Computed values

* polar orthorhombic (Pca21) HfO2 with Al on 12.5% of the cation sites and compensating vacancies on 3.12% of the O sites, with the dopants filling adjacent cation planes in turn, normal to the polar phase's c axis, stress-free, Hf28Al4O62 cell, single domain, axis 1 the long one and 3 along the polarization as counted from fluorite: LDA (remark: not checked against measurements) stiffness matrix element C44 68 GPa, stiffness matrix element C55 56 GPa, stiffness matrix element C66 111 GPa
* monoclinic Al₃YN₄ in Cm, No. 8, P substituting for Al, alloy with ordered site occupancy, 2a crystallographic site with 4 adjacent nitrogen atoms, 1.96 Å away on average: r2SCAN nearest-neighbour P–N distance, charge state -3 1.78 Å, P dopant offset from the lattice site at q = -3 0.81 Å
* non-crystalline InGaZnO₄ with 6.9 surface OH per nm², reaction O-H* + MoO2Cl2 → O-MoO2Cl* + HCl (first ligand exchange), 1.16 nm² simulation cell: rev-vdW-DF2//r²SCAN+rVV10 (remark: r2SCAN+rVV10 missed its lab check on barriers; one patch of a glass that a learned potential made) activation energy from the adsorbed state 0.70 eV, ΔE‡ measured from the infinitely separated reactants -0.76 eV, reverse barrier height with respect to the products in their adsorbed state 0.29 eV, energetic span of the reaction path, desorption included (largest rise from any state to a later one) 0.73 eV
* amorphous mixed oxide of indium, gallium and zinc in the atomic proportions 3:1:1, Zn atom (bonded to 4 O; 2.85 Å from the defect) at interstitial H (charge +1; as a hydroxyl; nearest metals Ga at 2.4 Å, Zn at 2.7 Å, Zn at 2.8 Å, Zn at 2.9 Å and Ga at 3.0 Å): r2SCAN (remark: not checked against measurements; a learned potential made the glass; without the cell's charged background, about 0.2 eV higher per unit of positive charge; with the core hole its sign may differ) initial-state ΔBE(Zn 1s) vs. the Zn mean in the defect-free film 0.42 eV, initial-state Zn 1s core-level binding energy shift relative to the same atom in the defect-free structure 0.25 eV